Computed values

Within r2SCAN, AuNi₂Y₂ [Cmmm] is found to have a shear elastic modulus of 31.5 GPa, an elastic modulus of 85.6 GPa, a Poisson ratio (ν) of 0.36, a mass density of 8.59 g/cm3, a bulk modulus under hydrostatic loading of 99.4 GPa and a universal elastic anisotropy (AU) of 0.48.

Zr3Ru [P4/mmm] was studied in r2SCAN, where its shear elastic modulus equals 58.8 GPa, its elastic modulus equals 152 GPa, its Poisson ratio (ν) equals 0.29, its mass density equals 7.73 g/cm3, its bulk modulus under hydrostatic loading equals 121 GPa and its universal elastic anisotropy (AU) equals 0.27.

AgCaPd₄ [F4̄3m] was studied in r2SCAN, where its shear elastic modulus equals 46.5 GPa, its elastic modulus equals 124 GPa, its Poisson ratio (ν) equals 0.33, its mass density equals 9.01 g/cm3, its bulk modulus under hydrostatic loading equals 120 GPa and its universal elastic anisotropy (AU) equals 0.23.

Within r2SCAN, chenite CuH₆O₁₄Pb₄S₂ is found to have a shear elastic modulus of 16.8 GPa, an elastic modulus of 44.7 GPa, a Poisson ratio (ν) of 0.33, a mass density of 5.96 g/cm3, a bulk modulus under hydrostatic loading of 43.4 GPa and a universal elastic anisotropy (AU) of 1.1. Experimentally, it has a density of 5.98 g/cm³ (chenite, single crystal, measured specific gravity).

ScVRh2Sb2 [Pmn21] was studied in r2SCAN, where its shear elastic modulus equals 57.6 GPa, its elastic modulus equals 152 GPa, its Poisson ratio (ν) equals 0.32, its mass density equals 7.82 g/cm3, its bulk modulus under hydrostatic loading equals 141 GPa and its universal elastic anisotropy (AU) equals 0.04.

Within r2SCAN, Co6GeSi [P4/mmm] is found to have a shear elastic modulus of 94.3 GPa, an elastic modulus of 245 GPa, a Poisson ratio (ν) of 0.30, a mass density of 8.43 g/cm3, a bulk modulus under hydrostatic loading of 202 GPa and a universal elastic anisotropy (AU) of 1.1.

Within r2SCAN, CaCdGe [P6̄2m] is found to have a shear elastic modulus of 41.5 GPa, an elastic modulus of 99.9 GPa, a Poisson ratio (ν) of 0.20, a mass density of 5.43 g/cm3, a bulk modulus under hydrostatic loading of 55.9 GPa and a universal elastic anisotropy (AU) of 0.01.

ScNi6P4 [P-6m2] was studied in r2SCAN, where its shear elastic modulus equals 70.0 GPa, its elastic modulus equals 187 GPa, its Poisson ratio (ν) equals 0.34, its mass density equals 6.66 g/cm3, its bulk modulus under hydrostatic loading equals 189 GPa and its universal elastic anisotropy (AU) equals 0.02.

Hg₃O₁₀SeTe₂ [P2₁] was studied in r2SCAN+rVV10, where its shear elastic modulus equals 16.8 GPa, its elastic modulus equals 46.3 GPa, its Poisson ratio (ν) equals 0.38, its mass density equals 7.60 g/cm3, its bulk modulus under hydrostatic loading equals 60.0 GPa and its universal elastic anisotropy (AU) equals 0.32.

Within r2SCAN, ZrNbCu [P4/nmm] is found to have a shear elastic modulus of 48.3 GPa, an elastic modulus of 130 GPa, a Poisson ratio (ν) of 0.34, a mass density of 7.83 g/cm3, a bulk modulus under hydrostatic loading of 136 GPa and a universal elastic anisotropy (AU) of 0.03.

Y5Bi [Cmmm] was studied in r2SCAN, where its shear elastic modulus equals 22.9 GPa, its elastic modulus equals 58.5 GPa, its Poisson ratio (ν) equals 0.28, its mass density equals 5.82 g/cm3, its bulk modulus under hydrostatic loading equals 44.5 GPa and its universal elastic anisotropy (AU) equals 1.3.

Within r2SCAN, Pd₆Si₅ [P2₁/m] is found to have a shear elastic modulus of 57.3 GPa, an elastic modulus of 154 GPa, a Poisson ratio (ν) of 0.34, a mass density of 7.86 g/cm3, a bulk modulus under hydrostatic loading of 154 GPa and a universal elastic anisotropy (AU) of 1.8.